First-principles data

Formula & Symmetry & Case & Functional & N(E) within ~0.2 eV of EF [states/eV per atom] \\
\hline
HgBiO2 (mercury bismuth oxide) & No. 194 & under 6 GPa & PBEsol & 0.535 \\